* orthorhombic Al2SeO6 (Pnnm): HSE06 cell volume per atom 9.4 Å³ per atom